Calculated properties

formula  space group  system  method  remark  average electron effective mass [m₀]
Mn₂GeBr₆  C2/m  -  HISS  doubtful: differences from other cells or methods may come from unequal k-meshes, smearings or other settings  0.59
PbGeI4  C2/m  sheet, 2 layers  rVV10  -  0.24